## (10-12) Mg2VO3 surface (P-3m1), on: cation
r2SCAN+U results
adsorption energy of H on a metal or metalloid ion: 0.04 eV
adsorption energy of OH on a metal or metalloid ion: -1.13 eV
adsorption energy of H on a metal or metalloid ion less that of OH: 1.17 eV